First-principles data

r2SCAN with semicore states predicts that a Ga atom (bonded to 5 O at 1.89 to 1.99 Å) in amorphous indium-gallium oxide (1:2 In:Ga) (no defects, quench #1) (remark: such values missed their lab check; a learned potential made the glass) has a ⁷¹Ga quadrupole coupling constant (C_Q) of 21.3 MHz. r2SCAN with semicore states predicts that an O atom (bonded to 3 Ga at 1.89 to 1.92 Å) in a-InGaZnO4 (cooling rate 3 K/ps) (no defects, quench #1) (remark: such values missed their lab check; a learned potential made the glass) has a ¹⁷O quadrupole coupling C_Q (eQV_zz/h) of 5.36 MHz.